First-principles data

PbCd3TeSSe2 (Cm, No. 8) by MACE-MPA-0 (machine-learned potential) -> formation enthalpy -0.50 eV per atom
LiNbRhTl (F-43m) by MS1 -> harmonic mean of the directional hole effective masses 0.341 m₀